Calculated properties

We ran RPA on RPBE's orbitals, for r²SCAN+rVV10's lowest face on cubic zinc telluride and found that its surface formation energy calculated within the random-phase approximation (RPA) is 0.39 J/m².
We ran r²SCAN+rVV10 on AgAlP₂Se₆ (P312) and found that its interlayer sliding barrier is 1.17 meV/Å².
When Fe₂Co₄GaSi (R3̄m) is calculated with r2SCAN (remark: 71% if the elements aren't told apart), the surface area fraction of the dominant form on the equilibrium crystal shape is 36 %.
When a (0 0 1) slab of scheelite-type calcium molybdate is calculated with HSE06, as a correction to r²SCAN, the EA (HSE06) is 3.49 eV and the IP (HSE06, most stable facet) is 8.55 eV.
When orthorhombic gadolinium chromite is calculated with r2SCAN, the elastic shear modulus is 102 GPa and the elastic modulus is 261 GPa.
We ran r²SCAN, against HSE06's band edges on Zn on Ga's site in CuAu-ordered InGaP2 (P-4m2) and found that its deepest defect level measured from the nearest band edge is 0.05 eV and its Zn acceptor level above the valence band maximum is 0.05 eV.
When VAs (Cmcm) is calculated with r2SCAN, the bulk modulus B is 108 GPa.
When SrGa2Te4 (Cccm) is calculated with r²SCAN+rVV10, the donor level depth E_C − E_D (hydrogenic model) is 23.6 meV, the orbit radius of a donor electron in the hydrogenic model is 25.3 Å and the static relative permittivity ε_r screening a point charge is 12.1.
When Hf36C (P-3m1) (no spin) is calculated with r2SCAN, the average volume per atom is 22 Å³/atom.
When TiFe₁₅P₆₄ (C2) is calculated with r2SCAN, the mass density is 4.16 g/cm^3, the formation energy ΔE_cp relative to the most competing phases is 53 meV/atom and the cohesive energy per atom is 3.95 eV atom⁻¹.
When a (0 0 1) slab of LaAgOSe (P4/nmm) is calculated with r2SCAN, the surface formation energy is 0.9 J/m².
When MgGa2SiN4 (Pmn21) is calculated with r²SCAN+U, scaled to measurement, the E_em(Mn²⁺) from r²SCAN+U is 2.19 eV.
We ran r²SCAN+rVV10 on Sc₂GeTe₄ (C2/m) and found that its E_form is -1.0 eV atom⁻¹.
When a (0 1 0) slab of In₃GeO₆ (Cmc2₁) is calculated with r2SCAN, the surface formation energy is 0.5 J/m².
When Clᵢ in Fe2P-type Pd₂Ge is calculated with r2SCAN (remark: with the framework broken), the binding energy (BE) of one additional Cl atom is -2.07 eV.
When Pb₂ZrS₄ (Pbam) is calculated with r²SCAN+rVV10, the elastic shear modulus is 22 GPa and the elastic modulus is 56 GPa.
When YNi₂Ge₃ (I4/mmm) (compare: mixture) is calculated with RPBE, the RPBE equilibrium volume is 17.22 Å³/atom and the energy of formation E_f at the RPBE level is -0.547 eV atom⁻¹.
When Ba3SeO6 (R-3) is calculated with HSE06, the calculated direct gap E_g^dir is 4.75 eV.
When In₁₅WSe₁₆S₈ (Cm) is calculated with r²SCAN+rVV10, the mass density is 4.35 g/cm^3 and the cohesive energy per atom is 3.44 eV atom⁻¹.
We ran r²SCAN, against HSE06's band edges on Agᵢ in β-bismuth tantalate and found that its position of the defect's donor level below E_CBM is 0.79 eV, its E_A − E_V is 3.38 eV and its deepest defect level measured from the nearest band edge is 0.79 eV.
When a (1 0 7) slab of Hf₂Zn (I4/mmm) is calculated with r2SCAN, the vacuum work function is 3.9 eV.
When Lu₁₂MnTa₃O₂₈ (C2) is calculated with r2SCAN, the bulk modulus B is 158 GPa.
When TiReB (Cmcm) is calculated with r²SCAN+rVV10, the elastic shear modulus is 202 GPa and the elastic modulus is 492 GPa.
When AgBi₃Ge₆O₁₈ (P1) is calculated with r2SCAN, the total magnetic moment per atom is 0.0 μ_B/atom.